Calculated properties

r2SCAN molecular dynamics run on pristine Cu(100), recoil ejection of Cu from the surface, single trajectory, 6.872 eV given to the Cu atom on top of the slab (8 Cu-Cu bonds to the surface), directed 25° off the outward normal along a random unobstructed azimuth, 1.01 nm² lateral cell, 0 K (remark: may be off, as the trajectory didn't conserve energy well) finished: normal kinetic energy of the Cu atom at 117.27 fs = 1.12 eV, normal kinetic energy of the Cu atom at 146.77 fs = 0.80 eV, normal kinetic energy of the Cu atom at 177.78 fs = 0.65 eV